DFT results

According to DFT (r2SCAN), MgZn13 (#226) has an orbital-resolved DOS at EF for Zn 3d (eV⁻¹ per Zn atom) of 0.003.
According to DFT (r2SCAN), Nb2V5W2 (#2) has a DOS(EF) of 1.03 per eV per atom.
According to DFT (r2SCAN), Ti2PtAu (#123) has an average Bader volume of Ti of 10.4 Å3, an average Bader volume of Pt of 21.5 Å3 and an average Bader volume of Au of 22.1 Å3.
According to r2SCAN+rVV10, Ba6Se5S (#12) has a G of 24.0 GPa, a Young's modulus of elasticity of 60.4 GPa, a Poisson's ratio σ of 0.26, a calculated density of 4.88 g cm⁻³, an inverse volume compressibility of 41.5 GPa and a universal elastic anisotropy index of 1.1.
According to DFT (r2SCAN), Ba5In (#12) has a G of 7.2 GPa, a Young's modulus of elasticity of 17.4 GPa, a Poisson's ratio σ of 0.21, a calculated density of 3.88 g cm⁻³, an inverse volume compressibility of 9.6 GPa and a universal elastic anisotropy index of 0.53.
According to DFT (r2SCAN), Sc2HfNi3 (#65) has an average Bader charge of Sc of 1.50 e, an average Bader charge of Hf of 1.41 e and an average Bader charge of Ni of -1.47 e.
At the r2SCAN shifted to the HSE06 gap level, Ca3Si9B36C (#160) shows a calculated absorption onset relative to the band gap of 0.60 eV, an optical absorption edge at 10 μm⁻¹ (direct transitions only) of 3.53 eV, an α_direct at λ = 589 nm of 0.00 per μm and an ideal solar cell efficiency for a 0.5 μm thick absorber with direct absorption only of 4.0 %.
At the r2SCAN+U level, Ba2CuPtO6 (P-3m1) shows a volume-specific absorption cross-section σ_abs/V of a small sphere in H₂O (400–700 nm) of 12 μm²/μm³ and a volume-specific absorption cross-section σ_abs/V of a small sphere in H₂O (700–1350 nm) of 4.6 μm²/μm³.
At the DFT (r2SCAN) level, Ba3Cu2Zn2P4 (P-3m1) shows an orbital-resolved DOS at EF for Ba 5d (eV⁻¹ per Ba atom) of 0.13, an orbital-resolved DOS at EF for Cu 3d (eV⁻¹ per Cu atom) of 0.028, an orbital-resolved DOS at EF for Zn 3d (eV⁻¹ per Zn atom) of 0.001 and an orbital-resolved DOS at EF for P 3p (eV⁻¹ per P atom) of 0.038.
At the DFT (r2SCAN) level, MgRhGe (#62) shows a heat of formation of -0.60 eV/atom.
At the r2SCAN+rVV10 level, Pd3In2Bi2 (#166) shows a cell volume per atom of 21.6 A^3/atom.
According to DFT (r2SCAN), YZrAg (#63) has a product of resistivity and electron mean free path along the least favourable axis of 33.0 ×10⁻¹⁶ Ω m².